[DFT-r2SCAN] monoclinic HfO2(010) between Mo(110) electrodes with 5.6 more O per nm², Hf atom (bonded to 6 O at 2.03 to 2.29 Å; 2.2 Å from the defect's centre; 3.2 Å into the monoclinic HfO2(010) from the electrode's outer plane) at an O vacancy (4.3 Å into the monoclinic HfO2(010) from the electrode's outer plane) in a stack (remark: one small model of the interface; a lower structure may be missing): Bader charge of Hf (ground state) = 2.15 e, gain of electrons on the atom with a core hole (in the bands within about 1 eV of the Fermi level) = 0.16
[r2SCAN on r2SCAN+rVV10 geometries] fluorinated monoclinic HfO2(-111) surface (18.3 F/nm²), surface Hf atom (bonded to 3 O and 4 F, and to C of the adsorbate; 2.2 Å below the adsorbate-free surface's top heavy atom) beside intact adsorbed InMe3, coverage 0.76 per nm² (remark: the surface is metastable, as it has a lower form; partly dissociated, with a bond stretched by over 18%; at best metastable, as a reacted form is lower; a bond of the surface opens): Bader charge of Hf (ground state) = 2.63 e, Bader charge of Hf (with the core hole, counting its charge) = 2.72 e
[DFT-r2SCAN] added Hf atom in a-Si3N4, charge 0, mean over cells' lowest sites (remark: a learned potential made the glass; the guest binds to a flaw of the glass in some cells): Bader charge of Hf = 2.30 e, net spin moment = 0.0 μB